First-principles data

At the r²SCAN level, ScHf4C3N2 in R-3m shows a Re(ε) at 633 nm of 5.9 and an imaginary part of the dielectric function at 633 nm of 6.5.